Computed values

According to DFT (LDA), La1 Sb2 Zn1 (space group P4/nmm) has an E_f of -0.66 eV per atom.
At the DFT-PBE level, rubidium aluminate (RbAlO2) (space group Pna2_1) (under biaxial strain of -3% in the (001) plane, other dimensions fixed) shows a hole effective mass (harmonic mean over directions) of 1.753 m_0, an energy relative to the unstrained structure of 17.54 meV atom⁻¹ and a mean in-plane stress (negative in compression) of -5.834 GPa.
According to DFT-PBE, Hf9Mn8Ni3 (space group I4/m) has an E_f of -0.14 eV per atom.
According to DFT (LDA), Hf1 N4 Ta1 W2 (space group Pmm2) (Pmm2 ordered phase, 67% dissimilar pairs) has a mean density of states in a window of roughly ±0.4 eV centred on EF of 0.238 states/eV per atom and a relative energy vs. the Pmm2 ordering with 44% heteroatomic pairs of -23.36 meV atom⁻¹.